Calculated properties

| compound | symmetry | case | method | remark | core-level P 2p binding-energy shift (relative to the perfect crystal) [eV] |
|---|---|---|---|---|---|
| zinc-blende GaP | F-43m | interstitial Ga, charge +3, atom: P with 5 Ga at 2.38 to 2.53 Å, 2.4 Å from the defect | HSE06 ΔSCF on r2SCAN geometries | such values missed their lab check, which had only other elements; one k-point can split like atoms by about 0.3 eV | 1.23 |